formula & symmetry & system & method & remark & result \\
\hline
Cu2ZnSnSe4 & I-42m & - & DFT-HSE06 & - & calculated gap between filled and empty levels 0.630 eV \\
ScAsS(100) surface & P4/nmm & t$_{film}$ = 5.5 Å & r2SCAN+D3(BJ)-ATM & doubtful & work function 4.99 eV \\
Ga$_{5}$BAs$_{6}$ & Pm & - & DFT-HSE06 & - & onset of strong absorption (10 per μm) 2.663 eV; reflectance at 589 nm 32.47 %; refractive index at 589 nm 3.644; extinction coefficient at 589 nm 0.129; refractive index at 193 nm 1.838; extinction coefficient at 193 nm 3.033 \\
Au5In & P2/m & neutral In-on-Au antisite (site 2 of 3), 36-atom cell, Au-rich & MACE-MPA-0 (machine-learned potential) & - & formation energy 0.22 eV \\
Ca$_{2}$PdIn & P4/mmm & Ca$_\text{Pd}^{0}$ center, vs. pure elements, 32 atoms/cell & DFT-HSE06 & doubtful: it includes the strain energy of another functional's geometry & formation energy 2.62 eV \\
cinnabar-type mercuric telluride & - & Al$_\text{Hg}$ center, on 1 of 12 sublattice sites & DFT (LDA) & - & substitution energy -0.36 eV \\
Ti$_{2}$VSe$_{6}$ & C2/m & atomically thin sheet, 1-layer & r2SCAN+D3(BJ) & - & net magnetic moment 0.15 μB/atom \\
Ti$_{4}$GaC$_{3}$ MAX phase & - & N$_\text{C}$ center (site 2 of 2), doped with 5.56% nitrogen & DFT-PBEsol & - & density of states within about 0.4 eV of the Fermi level 0.272 states/eV per atom \\